Simulation summary

K$_{3}$Th$_{4}$Ir$_{10}$Si$_{10}$ in I4/mmm; r2SCAN+rVV10; density: 9.28 g/cm³; cohesive energy: 6.60 eV/atom; states at Fermi level: 0.459 per eV per atom
In7GaO12 in R-3; DFT (r2SCAN); density: 6.98 g/cm³; energy above competing phases: 23 meV/atom; cohesive energy: 4.52 eV/atom
AuAl$_{2}$Te$_{4}$ in P-3m1; r2SCAN+rVV10; density: 5.94 g/cm³; energy above competing phases: 113 meV/atom; cohesive energy: 3.33 eV/atom; states at Fermi level: 0.26 per eV per atom
Tl2GeO3 in Cmc21; DFT (r2SCAN); density: 7.80 g/cm³; energy above competing phases: 22 meV/atom; cohesive energy: 4.08 eV/atom
Pt$_{6}$CuTe in Fm-3m; r2SCAN+rVV10; density: 18.22 g/cm³; energy above competing phases: 197 meV/atom; cohesive energy: 5.39 eV/atom; states at Fermi level: 0.99 per eV per atom
Hf$_{2}$Ni$_{2}$Sn in P4$_{2}$/mnm; DFT (PBEsol); density: 12.06 g/cm³; energy above competing phases: 2 meV/atom; states at Fermi level: 0.47 per eV per atom
Mo$_{4}$Si$_{7}$ in P-4c2; DFT (r2SCAN); density: 6.08 g/cm³; energy above competing phases: 158 meV/atom; cohesive energy: 5.31 eV/atom; states at Fermi level: 0.45 per eV per atom
LiYCo$_{12}$Ni$_{8}$AlB$_{6}$ in F-43m; DFT (r2SCAN); density: 7.79 g/cm³; energy above competing phases: 37 meV/atom; cohesive energy: 5.09 eV/atom; states at Fermi level: 0.67 per eV per atom
MgZrN2 in R3m; DFT (r2SCAN); density: 4.91 g/cm³; energy above competing phases: 85 meV/atom; cohesive energy: 5.77 eV/atom
Ti3O in P63/mmc; DFT (r2SCAN); density: 4.93 g/cm³; energy above competing phases: 108 meV/atom; cohesive energy: 5.65 eV/atom; states at Fermi level: 0.62 per eV per atom
V$_{3}$O in P4/nmm; DFT (r2SCAN); density: 6.07 g/cm³; energy above competing phases: 27 meV/atom; cohesive energy: 5.35 eV/atom; states at Fermi level: 0.55 per eV per atom
La4Ti3O12 in P-1; DFT (r2SCAN); density: 6.11 g/cm³; energy above competing phases: 35 meV/atom; cohesive energy: 6.98 eV/atom